compound & method & remark & energy of formation from CH$_4$(g) and H$_2$(g) [eV] \\
\hline
cyclo[C(C)CHCHCHCH] adsorbed on Ru(0001) & r2SCAN+rVV10//rev-vdW-DF2 & the same calculation in rev-vdW-DF2 missed its lab check & 5.81 \\